DFT results

| formula | space group | case | method | remark | result |
|---|---|---|---|---|---|
| NaCd4As3 | R-3m | (11-20) surface, 8.9 Å film | PET-OMAD-S (machine-learned potential) | - | surface energy 0.50 J/m² |
| A15 Zr3Au | Pm-3n | neutral Au vacancy, 32-atom cell, Zr-rich | rev-vdW-DF2 | doubtful: it includes the strain energy of another functional's geometry | formation energy 2.71 eV |
| Hf₃ZrS₅Te₃ | Pm | neutral S vacancy (site 3 of 5), 24-atom cell | r²SCAN+rVV10 | doubtful: the moment doesn't fit the electron count, so bands are partly filled on this k-mesh | calculated gap between filled and empty levels 0.000 eV |
| Sn₂HgBi₂(100) surface | P1̄ | 17.6 Å film | r²SCAN | - | work function 4.12 eV |
| MgAu2Bi | P4/mmm | neutral Au-on-Mg antisite, 32-atom cell, from the pure elements | MS0 | doubtful: it includes the strain energy of another functional's geometry | formation energy 1.63 eV |
| CsCuCdSe₂ | Cmme | Bi replacing Se, 1 in 12 | r²SCAN | - | lattice constant a 6.556 Å; lattice constant b 14.92 Å; lattice constant c 6.172 Å; mean distance from the doped site to its nearest neighbour 2.529 Å; change in volume per atom 0.462 % |
| In2GaAl4P7 | Imm2 | neutral In vacancy, 28-atom cell | HSE06 | doubtful: the moment doesn't fit the electron count, so bands are partly filled on this k-mesh | calculated widest gap near the Fermi level 1.098 eV; calculated gap between filled and empty levels 0.000 eV; net spin moment of the cell 2 μB; largest spin moment on one atom 0.478 μB |
| MgSc₂TaN₄ | P2/m | neutral N vacancy (next to 2 Mg, 3 Sc and 1 Ta), 32-atom cell | PBEsol | - | density of states within about 0.4 eV of the Fermi level 0.193 states/eV per atom |
| FeCo₂Al₃(110) surface | P4/mmm | 6.0 Å film | PBEsol | - | work function 4.85 eV |
| 9R-BaGeO₃ | - | - | mBJ | - | hole mass (harmonic mean over directions) 2.268 m_e |
| rock-salt MgSe | Fm-3m | Cl substituting for Se, 1 in 27 | r²SCAN | - | lattice constant a 5.484 Å; mean distance from the doped site to its 6 nearest neighbours 2.857 Å; change in volume per atom 0.589 % |
| Ba₂InO₄(001) surface | I4/mmm | 13.2 Å film | r²SCAN | - | density of states within about 0.2 eV of the Fermi level 1.170 states/eV per atom |